First-principles data

α-cristobalite SiO2(101) surface with 4.9 single silanol groups/nm², reaction O-H* + La(iPrCp)3 → O-La(iPrCp)2* + iPrCpH (first ligand exchange), A_cell = 1.63 nm²; transition-state theory on rev-vdW-DF2//r²SCAN+rVV10 (remark: r2SCAN+rVV10 missed its lab check on barriers; crowded by its periodic images; the products lie above the transition state); log10 of the rate constant (s⁻¹) for reaction from the adsorbed state at 100 °C: 6.3; log10 of the rate constant (s⁻¹) for reaction from the adsorbed state at 200 °C: 7.6; log10 of the rate constant (s⁻¹) for reaction from the adsorbed state at 300 °C: 8.5; log10 of the rate constant (s⁻¹) for reaction from the adsorbed state at 400 °C: 9.1